We ran r2SCAN on LaRh₃B₂ (P6/mmm) (NM calculation) and found that its density is 9.52 g/cm³, its crystal binding energy relative to isolated atoms is 6.16 eV atom⁻¹ and its total DOS at the Fermi energy is 0.48 per eV per atom.
We ran r²SCAN+rVV10 on TlFeO2 (R-3c) and found that its density is 7.77 g/cm³ and its crystal binding energy relative to isolated atoms is 4.62 eV atom⁻¹.